Computed values

| Compound | Symmetry | System | Functional | Seebeck coefficient at 600 K and a carrier concentration of 1e+18 cm⁻³ [μV/K] | Seebeck coefficient at 600 K and a carrier concentration of 1e+19 cm⁻³ [μV/K] | Seebeck coefficient at 600 K and a carrier concentration of 1e+20 cm⁻³ [μV/K] |
|---|---|---|---|---|---|---|
| Ba4BiSbO | I4mm, tetragonal | free carriers (electrons) | HSE06+SOC | -420 | -231 | -94 |